{"formula": "zincblende gallium phosphide", "case": "diffusion of interstitial Sn, net charge 0", "xc": "RPA+ on HSE06's orbitals", "migration energy E_m for 3D transport [eV]": 1.06}
{"formula": "Ta3Cr3N", "sg": "Fd-3m, No. 227", "case": "vacancy-mediated N self-diffusion, path: the easiest", "xc": "r2SCAN on a learned potential's paths", "migration barrier [eV]": 3.29}
{"formula": "Fr2KI3", "sg": "P-3m1, No. 164", "case": "vacancy-mediated K self-diffusion, ion charge: 1, path: the easiest", "xc": "r2SCAN+rVV10 on a learned potential's paths", "migration barrier [eV]": 0.69}
{"formula": "EuCo2P2", "sg": "I4/mmm, No. 139", "case": "diffusion of interstitial Co, path: the easiest", "xc": "r2SCAN on a learned potential's paths", "migration barrier [eV]": 0.47}
{"formula": "bulk 2H-tungsten disulfide", "case": "vacancy-assisted diffusion of substitutional Cl on S sites, singly positive", "xc": "r2SCAN meta-GGA", "remark": "At the highest saddle the closed shell isn't the lowest electronic state; this method missed its lab check", "energy barrier E_mig for migration at least along [1 0 0] [eV]": 3.24}
{"formula": "3C-silicon carbide", "sg": "F-43m, No. 216", "case": "diffusion of interstitial Zn, doubly positive", "xc": "r2SCAN meta-GGA", "migration barrier for 3D percolation [eV]": 1.85}
{"formula": "diamond-cubic silicon", "case": "vacancy-assisted diffusion of substitutional N on Si sites, singly negative, unpaired electrons: 2", "xc": "HSE06 hybrid DFT", "remark": "this method missed its lab check", "migration energy E_m for 3D transport [eV]": 3.08}
{"formula": "rutile germania", "case": "vacancy-mediated O self-diffusion, doubly positive", "xc": "HSE06 hybrid DFT", "remark": "not checked against measurements", "migration barrier for the third-shortest hop (2.87 Å) [eV]": 2.86}
{"formula": "corundum aluminum oxide", "case": "diffusion of interstitial C, net charge +4", "xc": "CCSD(T) embedded in RPA+", "remark": "r2SCAN's barrier changed by +0.65 eV from the smaller supercell to the larger, so it may not be converged in the cell's size; r2SCAN's value in the smaller cell, where this and the later corrections are taken, differs from the larger cell's by 0.65 eV; this method missed its lab check", "migration energy E_m for 3D transport [eV]": 4.10}
{"formula": "zincblende cadmium telluride", "case": "diffusion of interstitial C, net charge 0, unpaired electrons: 2", "xc": "RPA+ on r2SCAN's orbitals", "remark": "If the spin changes on the way, to 0 unpaired electrons, the barrier in r2SCAN could be as low as 0.78 eV; If the spin changes on the way, to 0 unpaired electrons, the barrier in HSE06 could be as low as 0.80 eV; this method missed its lab check", "migration energy E_m for 3D transport [eV]": 0.98}
{"formula": "GaAs", "case": "Sn migration by the vacancy mechanism, zinc-blende, on Ga's site, paired with a vacancy of Ga, charge -2", "xc": "RPA+ on r2SCAN's orbitals", "remark": "this method missed its lab check", "migration energy E_m for 3D transport [eV]": 2.15}
{"formula": "anatase titanium dioxide", "sg": "I41/amd, No. 141", "case": "diffusion of interstitial N, singly negative", "xc": "r2SCAN meta-GGA", "2D migration barrier in the (0 0 1) plane [eV]": 2.04, "3D migration energy E_m (upper bound) [eV]": 2.21}
{"formula": "diamond-cubic carbon", "case": "diffusion of interstitial As, singly negative", "xc": "RPA+ on HSE06's orbitals", "remark": "The program warned of excitonic_instability at the lowest form or on the highest hop, so an electronic state may not be the lowest; At the highest saddle the closed shell isn't the lowest electronic state; If the spin changes on the way, to 2 unpaired electrons, the barrier in r2SCAN could be as low as 7.31 eV; If the spin changes on the way, to 2 unpaired electrons, the barrier in HSE06 could be as low as 7.57 eV; r2SCAN's value in the smaller cell, where this and the later corrections are taken, differs from the larger cell's by 0.47 eV; HSE06's own value at that k-point differs by 0.75 eV from that with the cell's usual sampling, so the defect's levels disperse or its state differs", "migration energy E_m for 3D transport [eV]": 8.17}
{"formula": "zincblende indium phosphide", "sg": "F-43m, No. 216", "case": "diffusion of interstitial N, net charge 0, unpaired electrons: 1", "xc": "r2SCAN meta-GGA", "remark": "In r2SCAN, at the highest saddle, a mostly filled level lies 0.20 eV above the host's conduction edge, so with that method's gap the defect may not hold this charge there", "migration barrier for 3D percolation [eV]": 1.39}
{"formula": "zincblende zinc telluride", "sg": "F-43m, No. 216", "case": "diffusion of interstitial Cr, net charge 0, unpaired electrons: 4", "xc": "r2SCAN meta-GGA", "remark": "The search reached its limit of time before it had tried every likely hop, so a lower path is likelier than usual; In r2SCAN, at the highest saddle, a mostly filled level lies 0.15 eV above the host's conduction edge, so with that method's gap the defect may not hold this charge there; The lowest form's or the saddle's largest moves, in the smaller cell and then in HSE06, add up to over 0.8 Å, so HSE06's value is less sure", "migration barrier for 3D percolation [eV]": 0.80}
{"formula": "monoclinic hafnia", "sg": "P21/c, No. 14", "case": "diffusion of interstitial Ca, doubly positive", "xc": "r2SCAN meta-GGA", "2D migration barrier in the (-1 0 2) plane [eV]": 2.33, "3D migration energy E_m (upper bound) [eV]": 2.65}